Compound & Symmetry & Method & Lowest Γ-point phonon frequency excluding acoustic modes (imaginary reported as negative) [cm⁻¹] \\
\hline
AlB2 & P6/mmm & GGA-PBEsol & 300.1 \\